Within DFT-r2SCAN, GaMg6Pt5 (Immm, no. 71) is found to have a n(Pt 5d) per atom summed over filled states of 9.3, a band center ε_5d − E_F of occupied Pt states of -3.65 eV, a n(Ga 4s) per atom summed over filled states of 1.5, a band center ε_4s − E_F of occupied Ga states of -7.14 eV, a n(Ga 4p) per atom summed over filled states of 3.0 and a band center ε_4p − E_F of occupied Ga states of -3.60 eV.
Within DFT-r2SCAN, AlAuCaMg (C2/m, no. 12) is found to have a D(E_F) of 0.39 per eV per atom.
Within r2SCAN+U, Cs4O12Pu3Rb (I4/mmm, no. 139) is found to have an unsigned quadrupole coupling constant (QCC) of Rb of 1.52 MHz and a max. NQR freq. (Rb) of 0.762 MHz.
Within r2SCAN+rVV10, In5Sn2Bi5 (C2/m) is found to have an elastic tensor component C46 of 0.6 GPa.
Hf2N3Zr2 (C2/m, no. 12) was studied in DFT-r2SCAN, where its cell volume per atom equals 13.5 Å^3/atom.
Within DFT-r2SCAN, Nd2Zn5Sn (Cmcm) is found to have a plasma frequency of 2.99 eV, a r.m.s. Fermi speed of 4.19 ×10⁵ m/s, a ρ_0 × λ of 26.0 ×10⁻¹⁶ Ω m², a minimum plasma energy ħω_p of 1.87 eV, a largest principal value of ω_p of 3.94 eV and a product of resistivity and electron mean free path along the most favourable axis of 15.1 ×10⁻¹⁶ Ω m².
HgNa4P2 (R-3m, no. 166) was studied in r2SCAN+rVV10, where its n(Hg 5d) per atom summed over filled states equals 9.9, its VBM-referenced center of mass of the occupied Hg 5d partial DOS equals -7.30 eV, its n(P 3p) per atom summed over filled states equals 4.6 and its VBM-referenced center of mass of the occupied P 3p partial DOS equals -1.33 eV.
Within DFT-r2SCAN, Fr2H5Na3 (C2/m, no. 12) is found to have a valence-band separation E_v1 − E_v2 of 0.04 eV.